DFT results

When ordered Zr0.5Ti0.5Cl4 in #3 is calculated with PBE+D3(BJ) (remark: doubtful), the mean electron effective mass is 5.61 electron masses.
When 1T-MoS2 is calculated with DFT-LDA, the density of states within about 0.2 eV of the Fermi level is 0.420 states/eV per atom.
We ran GFN1-xTB (tight binding) on GeSi5C6 in #156 and found that its shear modulus (Hill average) is 131.1 GPa, its Young's modulus (Hill average) is 322.1 GPa, its elastic constant C11 is 387.3 GPa, its elastic constant C12 is 121.7 GPa and its elastic constant C13 is 82.98 GPa.
When HfMo2 in Fd-3m is calculated with GGA-PBEsol, the density of states within about 0.2 eV of the Fermi level is 0.523 states/eV per atom.